{"formula": "a-InGaZnO (In:Ga:Zn = 2:3:1)", "case": "Zn atom (neighbours O at 1.88, 1.92, 1.96 and 2.13 Å; nearest metal In at 3.03 Å), pristine structure from quench run 4", "xc": "r2SCAN ΔSCF", "remark": "not checked against measurements; a learned potential made the glass", "core-level Zn 2p binding-energy shift (relative to its element's mean in the defect-free film) [eV]": 0.12}
{"formula": "amorphous In-Zn-O with In:Zn = 1:1", "case": "Zn atom (neighbours O at 1.97, 1.99, 2.01 and 2.13 Å; nearest metal Zn at 2.85 Å; 2.23 Å from the defect) at interstitial H (charge +1; as a hydroxyl; nearest metals Zn at 2.2 Å, In at 2.6 Å, In at 2.7 Å, In at 2.7 Å and In at 2.9 Å)", "xc": "r2SCAN ΔSCF", "remark": "not checked against measurements; a learned potential made the glass; without the cell's charged background, about 0.2 eV higher per unit of positive charge", "core-level Zn 2p binding-energy shift (relative to its element's mean in the defect-free film) [eV]": 0.31}